Simulation summary

Q: What does a mean-field microkinetic model on optB88-vdW//rev-vdW-DF2 (worse than guessing on published processes) give for deposition of ruthenium on Ru(0001) by thermal ALD cycles of Ru(p-cymene)(C(CH2)3)/HCHO (doses: 10 Pa for 2 s then 100 Pa for 10 s, with 5 s purges, cymene: p-cymene, tmm: trimethylenemethane) (remark: this model missed its lab check; the model has no sink for the precursor's carbon, so any that stays limits growth; no growth of Ru, with solid C favoured; that may be false, as this functional puts deposition too far uphill; not yet steady)?
A: The net number of Ru atoms deposited per unit area per cycle at 100 °C is 0.016 atoms/nm².